Calculated properties

compound  case  functional  remark  ¹¹⁵In NQCC (C_Q) [MHz]  asymmetry η$_Q$ of the quadrupole coupling tensor
amorphous InGaZnO$_4$ with a low mass density of 4.75 g cm⁻³  In atom (with a share of the trapped electrons; neighbours O at 2.09, 2.11, 2.22 and 2.33 Å; nearest metal In at 2.86 Å; 2.14 Å from the defect) at an O vacancy (charge 0; the missing O was bonded to 3 In; nearest metals In at 1.9 Å, In at 2.1 Å, In at 2.4 Å, Ga at 3.3 Å and Ga at 3.6 Å)  HSE06 on r2SCAN geometries  such values missed their lab check, which had only other elements; a learned potential made the glass; the sign means little, as η is near 1  -308  0.99